DFT results

r2SCAN+rVV10 gives NaBi2US6 (#146) a U magnetic moment of 1.20 μ_B.